Simulation summary

Within DFT (r2SCAN), Er5Co2Te2 (Cmcm) is found to have a mean Bader charge (Er) of 1.25 e, a mean Bader charge (Co) of -1.63 e and a mean Bader charge (Te) of -1.49 e.
cubic MoNa2O6Se (P213, no. 198) was studied in DFT (r2SCAN), where its mean Bader charge (Na) equals 0.90 e, its mean Bader charge (Mo) equals 2.78 e, its mean Bader charge (Se) equals 2.07 e and its mean Bader charge (O) equals -1.11 e.
RbFeO2 (Pbca) was studied in r2SCAN+U, where its mean Bader charge (Rb) equals 0.85 e, its mean Bader charge (Fe) equals 1.77 e and its mean Bader charge (O) equals -1.31 e.
Within DFT (r2SCAN), orthorhombic AlTaV (Imma, no. 74) is found to have a mean Bader charge (Ta) of 0.21 e and a mean Bader charge (V) of 0.01 e.
Within DFT (r2SCAN), monoclinic P4ScYZr2 (P2/m, no. 10) is found to have a mean Bader charge (Y) of 1.76 e, a mean Bader charge (Sc) of 1.68 e, a mean Bader charge (Zr) of 1.82 e and a mean Bader charge (P) of -1.77 e.
trigonal AgBaCl6Tl (P312, no. 149) was studied in r2SCAN+rVV10, where its mean Bader charge (Tl) equals 1.42 e, its mean Bader charge (Ag) equals 0.64 e, its mean Bader charge (Ba) equals 1.65 e and its mean Bader charge (Cl) equals -0.62 e.
monoclinic Au4Cu2Zn5 (P2/m, no. 10) was studied in DFT (r2SCAN), where its mean Bader charge (Cu) equals 0.17 e, its mean Bader charge (Au) equals -0.66 e and its mean Bader charge (Zn) equals 0.46 e.
Within DFT (r2SCAN), triclinic AsCr2Ni9 (P-1, no. 2) is found to have a mean Bader charge (Cr) of 0.78 e, a mean Bader charge (Ni) of -0.14 e and a mean Bader charge (As) of -0.34 e.
tetragonal RhRuY4 (I41/amd, no. 141) was studied in DFT (r2SCAN), where its mean Bader charge (Y) equals 1.37 e, its mean Bader charge (Ru) equals -2.81 e and its mean Bader charge (Rh) equals -2.67 e.
Within DFT (r2SCAN), triclinic Mn2NiZn9 (P-1, no. 2) is found to have a mean Bader charge (Mn) of 0.43 e, a mean Bader charge (Ni) of -0.40 e and a mean Bader charge (Zn) of -0.05 e.
Within r2SCAN+rVV10, tetragonal Mg2NaP2Rb (P4mm, no. 99) is found to have a mean Bader charge (Rb) of 0.72 e, a mean Bader charge (Na) of 0.84 e, a mean Bader charge (Mg) of 1.60 e and a mean Bader charge (P) of -2.37 e.
Within DFT (r2SCAN), orthorhombic Au5Sn2Sr (Immm, no. 71) is found to have a mean Bader charge (Sr) of 1.49 e, a mean Bader charge (Au) of -0.55 e and a mean Bader charge (Sn) of 0.63 e.
AgCd2GaS4 (Pmn21) was studied in DFT (r2SCAN), where its mean Bader charge (Ag) equals 0.43 e, its mean Bader charge (Cd) equals 0.95 e, its mean Bader charge (Ga) equals 1.34 e and its mean Bader charge (S) equals -0.92 e.
Within DFT (r2SCAN), orthorhombic Ca6Pd5Rh (Cmmm, no. 65) is found to have a mean Bader charge (Ca) of 1.32 e, a mean Bader charge (Rh) of -1.46 e and a mean Bader charge (Pd) of -1.29 e.
Within r2SCAN+rVV10, B2 PbSe is found to have a mean Bader charge (Pb) of 0.92 e and a mean Bader charge (Se) of -0.92 e.
orthorhombic AuCa6Pt (Amm2, no. 38) was studied in DFT (r2SCAN), where its mean Bader charge (Ca) equals 1.01 e, its mean Bader charge (Pt) equals -3.09 e and its mean Bader charge (Au) equals -2.96 e.
Within DFT (r2SCAN), monoclinic FO3SeY (P21/c, no. 14) is found to have a mean Bader charge (Y) of 2.36 e, a mean Bader charge (Se) of 2.12 e, a mean Bader charge (O) of -1.22 e and a mean Bader charge (F) of -0.81 e.
cubic Ba6NiRhSr2 (Fm-3m, no. 225) was studied in DFT (r2SCAN), where its mean Bader charge (Ba) equals 0.80 e, its mean Bader charge (Sr) equals -0.71 e, its mean Bader charge (Ni) equals -1.48 e and its mean Bader charge (Rh) equals -1.89 e.
Within DFT (r2SCAN), tetragonal Cu4Sc3Y (P4/mmm, no. 123) is found to have a mean Bader charge (Y) of 1.51 e, a mean Bader charge (Sc) of 1.48 e and a mean Bader charge (Cu) of -1.49 e.
tetragonal CdSnTe4Tl2 (I-42m, no. 121) was studied in r2SCAN+rVV10, where its mean Bader charge (Tl) equals 0.49 e, its mean Bader charge (Cd) equals 0.59 e, its mean Bader charge (Sn) equals 0.79 e and its mean Bader charge (Te) equals -0.59 e.
orthorhombic GaRu3Ta2 (Cmmm, no. 65) was studied in DFT (r2SCAN), where its mean Bader charge (Ta) equals 1.31 e, its mean Bader charge (Ru) equals -1.00 e and its mean Bader charge (Ga) equals 0.36 e.
Within DFT (r2SCAN), Y3RuAl3Ge2 (P-62m) is found to have a mean Bader charge (Y) of 1.62 e, a mean Bader charge (Ru) of -3.64 e, a mean Bader charge (Al) of 1.07 e and a mean Bader charge (Ge) of -2.22 e.
monoclinic C2NS3Sc6 (C2/m, no. 12) was studied in DFT (r2SCAN), where its mean Bader charge (Sc) equals 1.76 e, its mean Bader charge (C) equals -2.19 e, its mean Bader charge (N) equals -1.94 e and its mean Bader charge (S) equals -1.42 e.
Within r2SCAN+U, Yb2PdWO6 (C2/m) is found to have a mean Bader charge (Yb) of 1.93 e, a mean Bader charge (Pd) of 0.59 e, a mean Bader charge (W) of 3.15 e and a mean Bader charge (O) of -1.27 e.
Within DFT (r2SCAN), orthorhombic Cu2LiO3 (Pmmn, no. 59) is found to have a mean Bader charge (Li) of 0.90 e, a mean Bader charge (Cu) of 1.20 e and a mean Bader charge (O) of -1.10 e.
BSF (P21/m) was studied in r2SCAN+rVV10, where its mean Bader charge (B) equals 1.91 e, its mean Bader charge (S) equals -1.05 e and its mean Bader charge (F) equals -0.86 e.
monoclinic Ce3N6Pm2Pr (C2/m, no. 12) was studied in DFT (r2SCAN), where its mean Bader charge (Ce) equals 1.83 e, its mean Bader charge (Pr) equals 1.73 e, its mean Bader charge (Pm) equals 1.76 e and its mean Bader charge (N) equals -1.79 e.
tetragonal Bi2CaF8 (I4/mmm, no. 139) was studied in DFT (r2SCAN), where its mean Bader charge (Ca) equals 1.71 e, its mean Bader charge (Bi) equals 2.29 e and its mean Bader charge (F) equals -0.79 e.
Cs2CoAt4 (P21/m) was studied in r2SCAN+rVV10, where its mean Bader charge (Cs) equals 0.81 e, its mean Bader charge (Co) equals 0.67 e and its mean Bader charge (At) equals -0.57 e.
Within r2SCAN+U, Sr2CrSbO6 (P21/c) is found to have a mean Bader charge (Sr) of 1.63 e, a mean Bader charge (Cr) of 1.92 e, a mean Bader charge (Sb) of 3.09 e and a mean Bader charge (O) of -1.38 e.
monoclinic Am4O9S4Ti4 (Cm, no. 8) was studied in DFT (r2SCAN), where its mean Bader charge (Am) equals 1.91 e, its mean Bader charge (Ti) equals 2.13 e, its mean Bader charge (O) equals -1.26 e and its mean Bader charge (S) equals -1.22 e.
orthorhombic AlFeHf (Imma, no. 74) was studied in DFT (r2SCAN), where its mean Bader charge (Hf) equals 1.16 e, its mean Bader charge (Fe) equals -1.48 e and its mean Bader charge (Al) equals 0.31 e.